Simulation summary

Formula & Symmetry & System & Theory & Remark & Result \\
\hline
NiPt(11-20) surface & P-6m2 & 9.5-Å-thick slab & vdW-DF-cx & - & WF 4.94 eV \\
Sc$_{3}$In$_{2}$N$_{5}$ & Immm & - & rev-vdW-DF2 & doubtful: it includes the strain energy of another functional's geometry & heat of formation -1.18 eV per atom \\
Co$_{2}$AgCu & Cm & - & SevenNet-0 (machine-learned potential) & doubtful: it relaxed to a cell whose proportions differ from the given one's by over 8% & Hill shear modulus 29.70 GPa; polycrystalline Young's modulus (Hill) 82.90 GPa; Poisson's ratio (Voigt–Reuss–Hill average) 0.396; longitudinal wave velocity of the polycrystalline aggregate 4.331 km s⁻¹; v$_{t}$ (polycrystal) 1.800 km s⁻¹; Debye temperature from elastic constants 257.2 K \\
Ir2PtNiSi4 & Pm & neutral Si vacancy (site 4 of 4), 32-atom cell & DFT-PBE & - & density of states N(E) averaged over approximately E$_{F}$ ± 0.4 eV 0.315 states/eV per atom \\